Computed values

- Si(100)-(2×1), with one H on each dimer atom, reaction MoO2Cl2 → MoOCl2* + O*, 1.18 nm² cell, gas at 10 Pa: transition-state theory on HSE06-D3(BJ)//r²SCAN+rVV10 (remark: r2SCAN+rVV10 missed its lab check on sticking probabilities; a lower, reacted state exists; a spin crossing wasn't calculated; a structure isn't fully relaxed; the path was followed in a higher electronic state; the product can fall back, so it assumes a further step that takes 1 s; with estimated vibrations) log10 of the site-normalised net rate (s⁻¹) at 150 °C, parallel reactions not considered -7.3, log10 of the site-normalised net rate (s⁻¹) at 250 °C, parallel reactions not considered -6.0, log10 of the site-normalised net rate (s⁻¹) at 350 °C, parallel reactions not considered -5.0, log10 of the site-normalised net rate (s⁻¹) at 450 °C, parallel reactions not considered -4.3
- m-HfO₂(1̄11) with surface hydroxyls present as bridging OH (2.3 nm⁻²) and terminal OH (2.3 nm⁻²), (cyclopentadienyl)tris(dimethylamido)hafnium adsorbed, 1.31 nm² periodic slab model: r²SCAN+rVV10 closest N···Hf contact, N of the molecule to Hf of the surface 2.44 angstrom, closest N···H contact, N of the molecule to H of the surface 2.27 angstrom, percentage elongation of the most stretched Hf-N bond of the adsorbate 9 %, net Bader charge of the adsorbed molecule 0.10 e
- model SiOCH: methylated a-SiO₂, 2.8 Si-CH₃ nm⁻², 1.4 OH nm⁻², dicobalt hexacarbonyl tert-butylacetylene adsorbed on a full inhibitor layer of (dimethylamino)trimethylsilane (bound by SiMe3(NMe2) + H* → SiC3H9* + C2H7N; 0.7 per nm²), 1.45 nm² periodic slab, gas held at 10 Pa: transition-state theory on optB88-vdW//r²SCAN+rVV10 (remark: not checked against measurements; one patch of a glass that a learned potential made; the slab may have a lower form; with estimated vibrations) log10 θ_mol,eq (fractional, non-reactive) at 250 °C -5.9
- TiN(100) (clean surface), reaction RuO4 → RuO3* + O* at a full inhibitor layer of (dimethylamino)dimethyl(octyl)silane (bound by SiMe2(nOct)(NMe2) → SiC12H28N* + ½ H2; 1.1 per nm²), less one molecule per cell,, 1.78 nm² periodic slab, gas held at 10 Pa: transition-state theory on optB88-vdW//r²SCAN+rVV10 (remark: not checked against measurements; from a constrained structure, not a true saddle; its electronic state is in doubt; no saddle was found; with estimated vibrations) log10 of the reactive sticking probability at 250 °C 0.0
- bare Cu(111), reaction [C6H6N]* + Si2Cl6 → Cl* + [C6H6N]Si(SiCl3)Cl2 at a full inhibitor layer of aniline (bound by aniline → C6H6N* + ½ H2; 5.4 per nm²), less one molecule per cell,, 1.48 nm² cell, gas at 10 Pa: transition-state theory on rev-vdW-DF2//r²SCAN+rVV10 (remark: not checked against measurements; a higher saddle may lie on the way; a lower path may exist; from a constrained structure, not a true saddle; the top may be a constrained point on the way into the layer; with estimated vibrations) log10 k_fwd (k_fwd in s⁻¹, adsorbed reactant) at 400 °C -7.1
- amorphous WO3 with 4.1 OH per nm² (a model of tungsten's native oxide), carrying the product of O-H* + Mo(cht)(CO)3 → O-Mo(CO)3(cht·H)*, H2 adsorbed, 1.46 nm² periodic slab model: transition-state theory on r²SCAN+rVV10 (remark: not checked against measurements; one patch of a glass that a learned potential made; the precursor's own reaction is doubtful) activation energy for molecular desorption from the Arrhenius equation at 250 °C 0.01 eV, log10 of the pre-exponential for desorption of the adsorbed molecule without reaction, in s⁻¹, at 250 °C 12.4, log10[k_des,mol (s⁻¹)] at 150 °C 12.3, log10[k_des,mol (s⁻¹)] at 250 °C 12.3, log10[k_des,mol (s⁻¹)] at 350 °C 12.3, log10[k_des,mol (s⁻¹)] at 450 °C 12.3
- bare TaN(100) (cubic, distorted), reaction C2H3O2* → C2H3O* + O* at a full inhibitor layer of acetic acid (bound by AcOH → C2H3O2* + ½ H2; 5.2 per nm²), 1.54 nm² periodic slab model: r²SCAN+rVV10 (remark: a structure isn't fully relaxed; the ideal slab's distortion is peculiar to this cell) q_B(reacting Ta, TS) from Bader charge analysis 2.50 e, q_B(reacting C, TS) from Bader charge analysis 0.81 e, q_B(reacting O, TS) from Bader charge analysis -0.97 e
- NiAl(110) (clean surface), reaction Hf(MeCp)2Me(OMe) → Hf(MeCp)2Me* + OMe* (Hf(MeCp)2Me(OMe) = methoxo(methyl)bis(methylcyclopentadienyl)hafnium), 0.92 nm² periodic slab, gas held at 10 Pa: transition-state theory on r²SCAN+rVV10 (remark: this method missed its lab check on sticking probabilities; a lower path may exist; crowded by its periodic images; with estimated vibrations) log10 of the first-order pre-exponential factor for reaction of the adsorbed species in s⁻¹ at 250 °C 12.8, log10 k_fwd (k_fwd in s⁻¹, adsorbed reactant) at 250 °C 1.4
- Ru(0001) (clean surface), tris(acetylacetonato)iridium adsorbed, 1.57 nm² periodic slab model: transition-state theory on optB88-vdW//r²SCAN+rVV10 (remark: not checked against measurements; crowded by its periodic images; the adsorbed molecule has a nearly broken bond) activation energy for molecular desorption from the Arrhenius equation at 250 °C 3.50 eV, log10[k_des,mol (s⁻¹)] at 150 °C -18.9, log10[k_des,mol (s⁻¹)] at 250 °C -10.9, log10[k_des,mol (s⁻¹)] at 350 °C -5.5, log10[k_des,mol (s⁻¹)] at 450 °C -1.6
- clean TiSi₂(001) with the C54 structure, H2O adsorbed on a full inhibitor layer of butylphosphonic acid (bound by BuPO3H2 → PC4H10O3* + H*; 3.8 per nm²), 1.57 nm² periodic slab, gas held at 10 Pa: transition-state theory on rev-vdW-DF2//r²SCAN+rVV10 (remark: r2SCAN+rVV10 missed its lab check on layers' densities and losses; includes a rearrangement of the surface; the slab has a lower form) log10 θ_mol,eq (fractional, non-reactive) at 250 °C -6.3
- amorphous MoO3 with 4.1 OH per nm² (a model of molybdenum's native oxide), reaction O-[C6H11]* + Ru(EtCp)2 → O-Ru(EtCp)* + [C6H11]EtCp (Ru(EtCp)2 = bis(ethylcyclopentadienyl)ruthenium) at a full inhibitor layer of 3-hexyne (bound by hexyne + H* → C6H11*; 2.7 per nm²), less one molecule per cell,, 1.46 nm² cell: HSE06-D3(BJ)//r²SCAN+rVV10 (remark: not checked against measurements; one patch of a glass that a learned potential made) apparent activation energy relative to the separated reactants 3.47 eV, barrier height measured from the adsorbed state 4.32 eV, ΔE_rxn (separated reactants → adsorbed products) 1.67 eV, reaction energy including product desorption, relative to the separated reactants 1.26 eV
- hydroxylated monoclinic ZrO2(-111), with 4.5 bridging OH per nm², reaction Ru(acac)2(CO)2 → Ru(acac)2(CO)* + CO (Ru(acac)2(CO)2 = bis(acetylacetonato)dicarbonylruthenium), 1.33 nm² cell: HSE06-D3(BJ)//r²SCAN+rVV10 (remark: r2SCAN+rVV10 missed its lab check on barriers) apparent activation energy relative to the separated reactants 0.33 eV
- O-precovered Mo(110) (θ = 0.5 ML, threefold hollows, 2×1 structure), reaction Hf(NEtMe)4 → C12H31HfN4* + H* (by C-H scission, on the surface's metal atoms; Hf(NEtMe)4 = tetrakis(ethylmethylamido)hafnium), 1.12 nm² periodic slab model: RPBE//r²SCAN+rVV10 (remark: r2SCAN+rVV10 missed its lab check on barriers; crowded by its periodic images; other bonds change too) barrier height measured from the adsorbed state 0.23 eV, apparent activation energy relative to the separated reactants 1.76 eV
- bare W(110), reaction [C3H5O]* + MoCl5 → Cl* + [C3H5O]MoCl4 at a full inhibitor layer of acetone (bound by acetone → C3H5O* + ½ H2; 4.7 per nm²), 1.48 nm² cell: r²SCAN+rVV10 Mo–O distance between the reacting atoms in the transition state 3.02 angstrom, Mo–Cl distance between the reacting atoms in the transition state 2.73 angstrom, Cl–W distance between the reacting atoms in the transition state 3.66 angstrom
- Ge(100)-2×1:H, with a single H on every dimer atom, SiCl4 adsorbed, 1.28 nm² periodic slab, gas held at 10 Pa: transition-state theory on optB88-vdW//r²SCAN+rVV10 (remark: not checked against measurements) log10 θ_mol,eq (fractional, non-reactive) at 250 °C -8.3
- β-Si3N4(0001) with 6.0 OH and 6.0 NH per nm², carrying the product of O-H* + Mo(NMe2)4 → O-Mo(NMe2)3* + HNMe2, reaction Mo(NMe2)3* + H2 → MoH(NMe2)2* + HNMe2, 1.50 nm² periodic slab model: r²SCAN+rVV10 (remark: not checked against measurements; a bond of the adsorbed molecule is much longer than in the gas; the precursor's own reaction is doubtful; the slab has a lower form) barrier height measured from the adsorbed state 1.09 eV